Calculated properties

Within r²SCAN, AgZnGaS3 [#8] is found to have a bulk modulus of 71 GPa.

Within r2SCAN+U, CuPdO2 [#131] (temperature: 300) (remark: without scattering by spins) is found to have a lattice thermal conductivity in its best direction at 300 K by the Boltzmann equation in r2SCAN+U of 53.44 W/(m K), a mean lattice thermal conductivity with one isotope of each element at 300 K by the Boltzmann equation in r2SCAN+U of 55.51 W/(m K), a lattice thermal conductivity along a at 300 K by the Boltzmann equation in r2SCAN+U of 51.99 W/(m K), a lattice thermal conductivity along b at 300 K by the Boltzmann equation in r2SCAN+U of 51.99 W/(m K) and a lattice thermal conductivity along c at 300 K by the Boltzmann equation in r2SCAN+U of 53.44 W/(m K).